Within PBEsol, CoCu4 (0001) [R-3m] (10.3 Å thick layer) is found to have a magnetic moment per atom of 0.29 μ_B/atom.
Within PBEsol, CoRh4 (11-20) [R-3m] (5.3 Å thick layer) is found to have a magnetic moment per atom of 0.53 μ_B/atom.
Within EV93, AgCu2Ni3O6 [C2/m] is found to have a magnetic moment per atom of 0.25 μ_B/atom.
The (111) surface of SmH2 [Fm-3m] (9.4 Å film) was studied in PBEsol, where its magnetic moment per atom equals 1.97 μ_B/atom.
CoFe5Mn2 (11-20) [P-6m2] (4.9 Å thick layer) was studied in PBEsol (remark: doubtful: the cells may differ in a second way, such as a distortion that only some of them made, so their differences needn't come from the stated change), where its magnetic moment per atom equals 2.33 μ_B/atom.
A slab cut parallel to the (001) plane of Fe4Zn3 (film thickness ~10 Å, {100}-oriented with respect to the parent cubic axes, Hg in place of the outermost Zn) was studied in HSE06, where its magnetic moment per atom equals 1.61 μ_B/atom.
Within r²SCAN, rhombohedral LaFeO3 [R-3c] is found to have a magnetic moment per atom of 0.98 μ_B/atom. In the lab, LaFeO3 (orthorhombic perovskite, Pnma) shows a saturation moment per atom of 0.0088 μB (single crystal, in a saturating field, weak ferromagnetic moment of canted antiferromagnet).
CrKSeTe (11-20) [R3m] (7.9 Å thick layer) was studied in r²SCAN, where its magnetic moment per atom equals 0.75 μ_B/atom.
Within r²SCAN+rVV10, a nanosheet of CrPS4 [C2/m] (1 layer thick) is found to have a magnetic moment per atom of 0.50 μ_B/atom.
BaNi3 (11-20) [R-3m] (6.1 Å thick layer) was studied in LDA, where its magnetic moment per atom equals 0.29 μ_B/atom.
Li3Ce2C4O12F [P63/mmc] was studied in HSE06, where its magnetic moment per atom equals 0.09 μ_B/atom.
Al2Ni3Pt3 [Fmmm] was studied in optB88-vdW, where its magnetic moment per atom equals 0.14 μ_B/atom.
Within PBEsol, CoRh (110) [P4mm] (5.5 Å thick layer) is found to have a magnetic moment per atom of 1.13 μ_B/atom.
FeO6Sr2Ta (010) [P21/c] (8.4 Å thick layer) was studied in HSE06 (remark: not the ground state), where its magnetic moment per atom equals 0.50 μ_B/atom.
Cr2TeO6 [P42/mnm] was studied in r²SCAN+rVV10, where its magnetic moment per atom equals 0.67 μ_B/atom.
A slab cut parallel to the (110) plane of CoFe5Ni4 (approximately 8 Å in thickness, {310}-oriented in the parent tetragonal frame, manganese in place of the outermost iron) was studied in PBEsol, where its magnetic moment per atom equals 1.87 μ_B/atom.
Within PBEsol, Fe3Si4 (001) [C2/m] (13.3 Å thick layer) is found to have a magnetic moment per atom of 0.32 μ_B/atom.
The (101) surface of CaCoF4 [I41/a] (9.4 Å film) was studied in r²SCAN+rVV10, where its magnetic moment per atom equals 0.50 μ_B/atom.
Co3Fe2Pt2 [C2/m] was studied in LDA, where its magnetic moment per atom equals 1.54 μ_B/atom.
Within PBEsol, the (100) surface of USbTe [P4/nmm] (8.5 Å film) is found to have a magnetic moment per atom of 0.82 μ_B/atom.
AsNpS (100) [P4/nmm] (9.5 Å thick layer) was studied in PBEsol+D3(BJ), where its magnetic moment per atom equals 1.20 μ_B/atom.
Within TM, FeZr3 [P4/mmm] is found to have a magnetic moment per atom of 0.18 μ_B/atom.
B8FeMn [P2/m] was studied in PBEsol, where its magnetic moment per atom equals 0.05 μ_B/atom.
Within r²SCAN+rVV10, Co5FeNi2 (100) [I4/mmm] (3.5 Å thick layer) is found to have a magnetic moment per atom of 1.83 μ_B/atom.
NiO4Ta (110) [I41md] (4.6 Å thick layer) was studied in HSE06, where its magnetic moment per atom equals 0.17 μ_B/atom.
The (110) surface of RbKMnF6 [F-43m] (5.9 Å film) was studied in r²SCAN+rVV10, where its magnetic moment per atom equals 0.33 μ_B/atom.
Al2O7V2 (001) [C2/c] (9.7 Å thick layer) was studied in r²SCAN, where its magnetic moment per atom equals 0.18 μ_B/atom.
Within LDA, Mo2NiRu3 (11-20) [P-6m2] (6.8 Å thick layer) (remark: doubtful: the run may have ended in a false, metastable or unconverged electronic or spin state) is found to have a magnetic moment per atom of 0.01 μ_B/atom.
Within HSE06, Sr2UCu2S5 [C2/m] is found to have a magnetic moment per atom of 0.20 μ_B/atom.
Within r²SCAN, a (001) film of RuFeIr3 (about 10 Å thick (on the ordered crystal's own axes), with Pt for the outermost Ir) (remark: doubtful) is found to have a magnetic moment per atom of 0.36 μ_B/atom.
MnSb2Sr (101) [P4/nmm] (8.1 Å thick layer) was studied in HSEsol (remark: not the ground state), where its magnetic moment per atom equals 0.89 μ_B/atom.
Within AM05, InMg4Ti [Amm2] is found to have a magnetic moment per atom of 0.24 μ_B/atom.